DFT results

Within r²SCAN, a neutral Ta-on-Zr antisite in Hf3Zr3TaN8 (R-3m) (30-atom cell) is found to have an average DOS within approximately ±0.4 eV of the Fermi level of 0.298 states/eV per atom. Pt substituting for Rh in RhPd2Cu5 (Fmmm) (1 in 4) was studied in r²SCAN, where its average DOS within approximately ±0.4 eV of the Fermi level equals 0.809 states/eV per atom.